Simulation summary

DFT (LDA) gives the AlB2-type MgB₂(10-11) surface in P6/mmm, #191 (film thickness 8.5 Å) a work function of 3.83 eV.
DFT-PBEsol gives the (11-20) surface of RbWCl6 in R-3m (14.2 Å film) a work function of 5.17 eV.
DFT-r2SCAN gives the Ga1 Pt1 V1(110) surface in I4mm, #107 (film thickness 9.8 Å) a work function of 4.50 eV.
DFT-r2SCAN gives the Hf3 N1(10-10) surface in R-3c, #167 (film thickness 8.0 Å) a work function of 3.19 eV.
DFT-r2SCAN predicts that the TiNiSi-type MnCoGe(001) surface (film thickness 14.0 Å) has a work function of 4.51 eV.
BEEF-vdW gives the La1 O1 Se2 Te1(100) surface in P4/nmm, #129 (film thickness 4.1 Å) a work function of 3.90 eV.
DFT-PBEsol gives the C4 Mo1 Ti3(010) surface in C2/m, #12 (film thickness 6.1 Å) a work function of 4.09 eV.
DFT-PBEsol predicts that the Al1 Ti3(10-11) surface in P6₃/mmc, #194 (film thickness 6.7 Å) has a work function of 4.00 eV.
DFT-PBEsol gives a (10-10) film of RuZn2Si (about 10 Å thick (on the ordered crystal's own axes)) a work function of 4.40 eV.
HISS gives the (010) surface of HfNiSi3 in Cmmm (10.1 Å film) a work function of 5.66 eV.
DFT-HSE06 predicts that a film, in (010) orientation, of Si4 Sr5 (ca. 7 Å thick, outermost strontium exchanged for barium) (remark: doubtful: this k-mesh is coarse for a metal) has a work function of 2.90 eV.
DFT-r2SCAN predicts that the C1 Ga2 V6(101) surface in I4/mmm, #139 (film thickness 17.6 Å) has a work function of 4.34 eV.
BEEF-vdW gives the Ca3 Pd2 Sn3(010) surface in C2/m, #12 (film thickness 9.2 Å) (remark: doubtful: the cells may differ in a second way, such as a distortion that only some of them made, so their differences needn't come from the stated change) a work function of 3.25 eV.
SOGGA gives the LiMgPdSn-type TiFeCoSn(110) surface (film thickness 8.5 Å) (remark: doubtful) a work function of 4.54 eV.
DFT-r2SCAN predicts that the Co5 Fe1(010) surface in Cmmm, #65 (film thickness 10.5 Å) has a work function of 4.40 eV.
HSE12s predicts that the Fe1 Hf4 Si1(101) surface in P4/mcc, #124 (film thickness 8.2 Å) has a work function of 3.87 eV.
BLYP predicts that the Hf2 Rh1 Ru1(110) surface in P4/mmm, #123 (film thickness 6.8 Å) has a work function of 3.57 eV.
DFT (LDA) predicts that the Ag1 Mg1 Pd1 Zr1(110) surface in F-43m, #216 (film thickness 13.9 Å) has a work function of 4.10 eV.
DFT-PBEsol gives the Fe6 Hf1 Sn6(10-11) surface in P6/mmm, #191 (film thickness 8.1 Å) (remark: not the ground state) a work function of 4.43 eV.
DFT-PBEsol predicts that the Au1 Pd2(001) surface in C2/c, #15 (film thickness 9.2 Å) has a work function of 5.48 eV.
vdW-DF-cx predicts that the (100) surface of Ni3GeSe4 in I-42m (8.1 Å film) has a work function of 4.77 eV.
HISS predicts that the (11-20) surface of NiCuAl3 in R3m (6.9 Å film) has a work function of 4.28 eV.
r2SCAN+D3(BJ) gives the Al1 Ga2 La4(10-11) surface in R-3m, #166 (film thickness 8.8 Å) a work function of 2.68 eV.
DFT-r2SCAN predicts that the Al1 Mg4 Pd1(100) surface in I422, #97 (film thickness 13.4 Å) has a work function of 3.53 eV.